Simulation summary

Calculations on Y5Si3 on Ge(001) with r2SCAN yield an interface energy of -0.557 J/m².

Calculations on a NbB2 contact on GaAs(100) with r2SCAN yield an interface energy of 1.22 J/m².

Calculations on a Mg contact on CdSe(10-10) with r2SCAN yield an interface energy of -1.18 J/m².

With r2SCAN, we obtain for MoSi2 on AlP(110) an interface energy of 1.99 J/m².

With r2SCAN, we obtain for a Zn contact on SiGe(100) an interface energy of 0.821 J/m².

With r2SCAN, we obtain for a NiSi2 contact on CdSe(000-1) an interface energy of 0.948 J/m².

With r2SCAN, we obtain for Sr5Si3 on SiGe(001) an interface energy of -0.186 J/m².

With r2SCAN, we obtain for Au on Cd2SeTe(110) an interface energy of 0.629 J/m².